Crystal & System & Functional & Remark & Incremental reaction energy per added molecule (3.49 → 5.23 nm⁻², negative if exothermic) [eV] \\
\hline
clean rutile TiO2(110) & ordered monolayer of the carboxylic acid C12H24O3 (R-COOH → RCOO* + H*, R = 11-hydroxyundecyl, H* on a surface anion) & optB88-vdW on rev-vdW-DF2 geometries & not checked against measurements; sensitive to the slab's thickness; a small difference, which magnifies errors; at one density or more, not every molecule is bonded to the surface; at one density or more, protons moved, so the layer isn't quite the equation's product & -2.4 \\